{"compound": "Hg3Zn2Te5", "space_group": "I-4m2", "method": "Stillinger-Weber (force field)", "polycrystalline shear modulus in the Voigt-Reuss-Hill approximation [GPa]": 16.18, "E_Hill [GPa]": 43.47, "elastic stiffness c11 [GPa]": 73.96, "elastic stiffness c12 [GPa]": 30.03, "elastic stiffness c13 [GPa]": 36.69, "elastic stiffness c33 [GPa]": 61.97}